DFT results

[rev-vdW-DF2//r²SCAN+rVV10] YF3(010) surface, reaction Y(Me2amd)* + F* + H(Me2amd)(g) → Y(Me2amd)2* + HF(g) (Me2amd = N,N'-dimethylacetamidinate) at a top Y atom (originally bonded to 8 F), surface area of 1.66 nm² per cell (remark: not checked against measurements; a state may be metastable): energy of reaction for ligand uptake = 0.91 eV
[r²SCAN+rVV10] surface-hydroxylated (0001) α-Al2O3 (areal density of bridging OH = 15.3 nm⁻²), Br atom (bonded to Ti; accepting an H bond from O; one of 4 alike) of intact adsorbed TiBr4, surface coverage 0.73 nm⁻²: d_Br-Ti = 2.49 angstrom, length of the hydrogen bond accepted from oxygen, measured between H and the acceptor = 2.29 angstrom, height along the surface normal, measured from the adsorbate-free slab's topmost heavy atom = 2.8 angstrom
[LDA on r²SCAN+rVV10 geometries] Rh(111)/w-GaN(0001)/Rh(111) capacitor in short circuit, ferroelectric: 8 cation layers, single domain, electrodes: FCC Rh strained to the ferroelectric, interfaces: abrupt (remark: the same calculation in r2SCAN+rVV10 missed its lab check; includes any change in the interface's bonding): n-type SBH difference between polarization states (away from minus toward the electrode) = -0.17 eV
[DFT-PBEsol] Cu2ZnGeTe4 (space group I-42m), r2SCAN structure (remark: without dispersion, so weakly bound layers or chains may lie too far apart; its Fermi surface is small, so slight doping could change this greatly; it has a gap, or nearly one, in some functional, so may be no metal): ballistic-limit conductance per cross-sectional area, current crossing the (001) plane = 0.0383 ×10¹⁵ S/m², ballistic-limit conductance per cross-sectional area, current crossing the (100) plane = 0.0406 ×10¹⁵ S/m², ballistic-limit conductance per cross-sectional area, current crossing the (110) plane = 0.0407 ×10¹⁵ S/m², ballistic-limit conductance per cross-sectional area, current crossing the (101) plane = 0.0407 ×10¹⁵ S/m², ballistic-limit conductance per cross-sectional area, current crossing the (111) plane = 0.0406 ×10¹⁵ S/m²
[PBEsol on rescaled r²SCAN geometries (VASP)] BP (boron phosphide) (space group F-43m, cubic), Ge substituting for B at the (111) coherent twin boundary, rotation-type twin, total supercell charge +1 (remark: not checked against measurements; uncertain by about 0.005 eV from the potential step across the fault): dopant segregation energy at the site closest to the fault plane, taken from the side of the polar fault with the lower dopant energy, negative values meaning segregation is favored = -0.083 eV
[rev-vdW-DF2] Ru(CH3C(O)CHC(CH2)O)(acac)(CO)2 adsorbed on Ru(10-15), acac: acetylacetonate: q_ads (Bader) = -2.16 e, change in work function due to adsorption of one adsorbate per 1.69 nm² = -0.26 eV, highest harmonic vibrational frequency of the adsorbate = 3068 cm-1
[PBE0-D3(BJ)] gas-phase reaction MoCl4(PMe3)2 + NH3 → MoCl3(NH2)(PMe3)2 + HCl: magnitude of the imaginary frequency at the transition state = 115 cm-1, breaking N-H bond length in the transition state = 1.625 angstrom, breaking Mo-Cl bond length in the transition state = 4.210 angstrom, dTS(Cl-H), forming bond = 1.373 angstrom, dTS(Mo-N), forming bond = 2.000 angstrom
[r²SCAN + T-matrix and Boltzmann transport] zincite (zinc(II) oxide), Y at the Zn position, charge +1, defect conc. 1E20 cm-3, w/o free-carrier scattering (remark: this method missed its lab check on dopants that give free carriers; the longest shear waves are probably too slow): average inverse relaxation time for phonon-defect scattering at 0.5 THz (mass term only) = 0.0016 ns⁻¹, average inverse relaxation time for phonon-defect scattering at 1 THz (mass term only) = 0.026 ns⁻¹
[ωB97X-D3(BJ)] gaseous GaCl2(OH)⁺, doublet, cation of: dichloro(hydroxo)gallium: maximum Hirshfeld net spin (α − β) at any one chlorine centre = 0.36, integrated spin density on the OH ligand (Hirshfeld partitioning) = 0.64
[PBE0-D3(BJ)] gas-phase reaction ZnMe2 + H2O → ZnMe(OH) + CH4: magnitude of the imaginary frequency at the transition state = 1348 cm-1, breaking O-H bond length in the transition state = 1.237 angstrom, breaking Zn-C bond length in the transition state = 2.187 angstrom, dTS(C-H), forming bond = 1.416 angstrom, dTS(Zn-O), forming bond = 2.000 angstrom
[scalar-relativistic Hartree-Fock] an isolated pair of neutral Nb and Ag atoms, lowest electronic state found, relative to the separate atoms (remark: not checked against measurements): pair interaction energy at an interatomic distance of 0.3 Å = 11319.0 eV, pair interaction energy at an interatomic distance of 0.35 Å = 7783.7 eV, pair interaction energy at an interatomic distance of 0.4 Å = 5395.7 eV, pair interaction energy at an interatomic distance of 0.45 Å = 3816.5 eV, pair interaction energy at an interatomic distance of 0.5 Å = 2791.6 eV, pair interaction energy at an interatomic distance of 0.6 Å = 1601.5 eV
[r²SCAN+rVV10] α-cristobalite SiO2(101) with 4.9 NH2 per nm², band of the Si-N stretch of NH2 bonded to Hf and Si (mixed with the motion of the slab's own bonds; 2 modes per cell) at the reacting site after the step N-H* + HfCl4 → N-HfCl3* + HCl, 1.6 nm² cell (remark: such values missed their lab check in r2SCAN+rVV10; one of several forms of this termination; the product may have lower forms): position of the band's lowest-lying mode in the harmonic approximation = 824 cm-1, ν̃_harm of the band's highest-wavenumber component = 843 cm-1, harmonic IR band position for out-of-plane polarization = 837 cm-1, band position (harmonic, electric vector parallel to the surface) = 832 cm-1
[HSE06 on r²SCAN geometries] amorphous In-Zn oxide (In:Zn = 1:3), In atom (bonded to 6 O; 3.08 Å from the defect) at interstitial H (charge -1; as H on metal; nearest metals In at 2.0 Å, In at 2.1 Å, Zn at 2.4 Å, Zn at 2.6 Å and Zn at 2.7 Å) (remark: such values missed their lab check, which had only other elements; a learned potential made the glass; usually not the lowest form at this charge): C_Q(¹¹⁵In) = -71 MHz
[DFT-PBEsol] interstitial H at the (211) twin boundary in θ-CuAl2, one solute atom per 0.74 nm² (remark: not checked against measurements): ΔE_seg for the preferred segregation site, vs an interstitial site in bulk CuAl2 (<0 = bound) = -0.11 eV
[HSE06-D3(BJ)//r²SCAN+rVV10 with a ωB97M-V cluster correction] Si(111):H (1 H per top Si), etch step (*Si)GeH2(OH) → *Si(OH) + GeH2(g) (GeH2 leaving), simulation cell of 1.15 nm² (remark: r2SCAN+rVV10 missed its lab check on desorption): reaction energy E_rxn with the separated products as the final state = 1.48 eV
[RPBE] single adatom of Mo on Co(0001) with one quarter of its top-layer sites taken by In (remark: the adatom is metastable, as it's lower once it enters or rearranges the surface; the added element's arrangement is assumed): minimum adatom–Co distance in the ground-state adsorption geometry = 2.31 angstrom, zad − z_top(clean) at the lowest-energy site = 0.75 angstrom, Bader charge at the lowest-energy site = 0.19 e, adatom spin moment magnitude (Hirshfeld) at the preferred adsorption site = 0.42 μ_B
[optB88-vdW//rev-vdW-DF2] cyclo[CCCH2CHCCCHCH2]* → CCHCH2CCCH2CHC* on Ir(211) (remark: the same calculation in rev-vdW-DF2 missed its lab check): barrier height from the adsorbed reactant to the transition state = 0.97 eV
[scalar-relativistic PBE0] an isolated pair of neutral S and Fe atoms, lowest electronic state found, relative to the separate atoms (remark: not checked against measurements): pair interaction energy at an interatomic distance of 1.1 Å = 35.27 eV, pair interaction energy at an interatomic distance of 1.2 Å = 21.56 eV, pair interaction energy at an interatomic distance of 1.3 Å = 12.63 eV, pair interaction energy at an interatomic distance of 1.4 Å = 6.610 eV, pair interaction energy at an interatomic distance of 1.5 Å = 2.546 eV, pair interaction energy at an interatomic distance of 1.6 Å = -0.269 eV
[DFT (LDA)] wurtzite AlN doped with 25% La on the cation sites, with the dopants aligned in continuous columns along the c axis, stress: 0, cell: Al36La12N48, polarization reversal path: lowest found without constraints, formula units switched: 48 (remark: not checked against measurements): switching barrier Eb = 68.3 meV per formula unit
[hybrid DFT (HSE06)] O-deficient site (V_O) with 2 H added, close to the a-HfO2/a-InGaZn4O7 interface, z = 0.9 Å into amorphous InGaZn4O7, with z = 0 at interface 2 (remark: one site in one model; a nearby site is lower; a lower state of another sort isn't counted; a lower structure may be missing; the passivant doesn't stay bonded at the defect; not checked against measurements): ΔE_pass relative to H2 molecules, EF at mid-gap of a-InGaZn4O7 (negative = exothermic) = -3.52 eV
[DFT (r2SCAN)] a-Ga2O3, O atom (bonded to 3 Ga; 2.39 Å from the defect) at an O vacancy holding one H (charge -1; as H on metal; the missing O was bonded to 3 Ga; nearest metals Ga at 1.1 Å, Ga at 1.6 Å, Ga at 2.5 Å, Ga at 3.1 Å and Ga at 3.4 Å) (remark: not checked against measurements; a learned potential made the glass; metals trap two of the electrons, and in HSE06 such forms are almost never as stable as charge +1; without the cell's charged background, about 0.2 eV higher per unit of positive charge; with the core hole its sign may differ): initial-state ΔBE(O 1s) vs. the O mean in the defect-free film = 0.07 eV, defect-induced initial-state shift in the O 1s binding energy of the same atom = 0.20 eV
[rev-vdW-DF2] one substitutional chlorine atom on the molybdenum sublattice 1.2 Å below the hexagonal MoSi2(10-11) surface terminated by silicon, chlorine relaxes away from the ideal site (remark: metastable, as the impurity lies lower away from the site): vertical offset of Cl above the highest atoms of the clean substrate = 1.03 angstrom, shift of Cl from its lattice site = 2.39 angstrom, distance between Cl and the closest Si atom = 2.19 angstrom, Bader effective charge of Cl = -0.70 e, maximum host-atom displacement = 0.86 angstrom
[r²SCAN with spin–orbit coupling + Boltzmann transport with a constant mean free path] La2Zn5Pb (space group Cmcm), r2SCAN structure, axes a < c < b (remark: the same calculation in r2SCAN missed its lab check; so anisotropic that a polycrystal's value can lie far from the mean): apparent carrier density 1/(e·abs(⟨RH⟩)) at 295 K = 2.20 ×10²² cm⁻³, carrier Hall mobility normalised to a mean free path of 1 nm at 295 K = 1.03 cm²/Vs
[PBEsol ΔSCF on r²SCAN geometries] amorphous HfO2 between TiN(001) electrodes with 5.2 more O per nm², Hf atom (bonded to 5 O at 1.89 to 2.12 Å; 3.5 Å from the defect's centre; 3.4 Å into the amorphous HfO2 from the electrode's outer plane) at La on Hf's site (2.9 Å into the amorphous HfO2 from the electrode's outer plane) in a stack (remark: atoms' shifts narrowly missed their lab check; one small model of the interface; the stack has a lower, rebuilt form; includes a wider rearrangement of the stack; atoms move off their sites; the frozen core made Hf's shifts 21% too large in test molecules): Hf 4f core-level shift (CLS) referenced to the same atom in the defect-free cell = -0.75 eV, initial-state contribution to the Hf 4f core-level shift relative to the same atom without the defect = -0.84 eV, screening part of the defect-induced Hf 4f core-level shift (same atom, with vs. without the defect) = 0.09 eV
[transition-state theory on r²SCAN+rVV10] clean tungsten (110) surface, reaction MoO2Cl2 → MoOCl2* + O* at a full inhibitor layer of acetylacetone (enol) (bound by Hacac → C5H7O2* + ½ H2; 2.7 per nm²), 1.48 nm² periodic slab, gas held at 10 Pa (remark: not checked against measurements; from a constrained structure, not a true saddle; the rate leaves out the wait in a deeper state, so may be far too fast; the top may be a constrained point on the way into the layer; with estimated vibrations): log10(r_net / s⁻¹) per site at 250 °C, competing reactions neglected = 0.7, log10(r_net / s⁻¹) per site at 400 °C, competing reactions neglected = 0.4, log10(r_net / s⁻¹) per site at 550 °C, competing reactions neglected = 0.3
[DFT (r2SCAN)] a-InGaZnO4, O atom (bonded to 1 In and 3 Zn; 2.90 Å from the defect) at an O vacancy holding one H (charge -1; as H on metal; the missing O was bonded to 1 In and 3 Zn; nearest metals In at 1.4 Å, Zn at 2.2 Å, Zn at 2.4 Å, Zn at 3.0 Å and In at 3.2 Å) (remark: not checked against measurements; a learned potential made the glass; metals trap two of the electrons, and in HSE06 such forms are almost never as stable as charge +1; includes a lasting rearrangement of the glass; without the cell's charged background, about 0.2 eV higher per unit of positive charge; with the core hole its sign may differ): initial-state ΔBE(O 1s) vs. the O mean in the defect-free film = -0.05 eV, defect-induced initial-state shift in the O 1s binding energy of the same atom = -0.08 eV
[a mean-field microkinetic model on r²SCAN+rVV10//rev-vdW-DF2 (worse than guessing on published processes)] thermal atomic layer deposition of rhodium from [Rh(acac)(cod)] and H2O on the Rh(111) surface, doses: 10 Pa for 2 s then 100 Pa for 10 s, with 5 s purges, acac: acetylacetonate, cod: 1,5-cyclooctadiene (remark: this model missed its lab check; the model has no sink for the precursor's carbon, so any that stays limits growth; the slab's lower magnetic state isn't used; no growth of Rh, with solid C favoured; that may be false, as this functional puts deposition too far uphill): net Rh GPC at 200 °C = 0.00 atoms/nm², net Rh GPC at 300 °C = 0.00 atoms/nm²
[rev-vdW-DF2] MoCl5 adsorbed on Mo(110) precovered with 10.7 H per nm², 1.12 nm² cell (remark: the layer rearranges into a higher form than its reference, and a lower one may exist; an adsorbed state may be short-lived; it may split as it lands; a ligand has nearly left the adsorbed molecule): minimum Mo(ads)-Mo(surf) bond distance = 2.56 angstrom, shortest Cl-Mo distance (adsorbate Cl, surface Mo) = 2.52 angstrom, maximum Mo–Cl bond distance in the adsorbate = 2.90 angstrom
[B2GP-PLYP-D3(BJ)//ωB97X-D3(BJ)] Co(O2CH)⁺ + O2CH + 2e⁻ channel in electron ionization of gas-phase Co(O2CH)2 (remark: not checked against measurements): thermodynamic energy threshold E_thr at 0 K = 12.63 eV
[HISS] V_O–H complex near the a-SiO2/a-InGaZnO4 interface, z = 2.2 Å into amorphous InGaZnO4, with z = 0 at interface 1 (remark: one site in one model; the passivant doesn't stay bonded at the defect; not checked against measurements): energy gain on capture of a free H atom (positive if bound) without change of the charge state +1 = 3.60 eV, detachment energy of hydrogen as a free atom when the Fermi level lies at the conduction band edge of amorphous InGaZnO4 = 2.39 eV
[scalar-relativistic r²SCAN] neutral Ar atom interacting with a neutral Sn atom in vacuum, lowest-lying electronic state obtained: energy of the highest occupied orbital at an internuclear distance of 0.25 Å = -3.41 eV, energy of the highest occupied orbital at an internuclear distance of 0.3 Å = -3.15 eV, energy of the highest occupied orbital at an internuclear distance of 0.35 Å = -5.00 eV, energy of the highest occupied orbital at an internuclear distance of 0.4 Å = -1.69 eV, energy of the highest occupied orbital at an internuclear distance of 0.45 Å = -2.10 eV, energy of the highest occupied orbital at an internuclear distance of 0.5 Å = -3.17 eV
[ωB97X-D3(BJ)] transition state of the gas-phase reaction Mo(CO)5 + Si(NH2)4 → MoH(NHSi(NH2)3)(CO)5, singlet path; second reactant: a molecular model of an amino group; surface modeled: silicon nitride: breaking hydrogen–nitrogen bond distance = 1.73 angstrom, breaking-bond H-N MBO = 0.18, length of the developing molybdenum–hydrogen bond = 1.69 angstrom, forming-bond Mo-H Mayer BO = 0.56, length of the developing molybdenum–nitrogen bond = 2.21 angstrom, forming-bond Mo-N Mayer BO = 0.55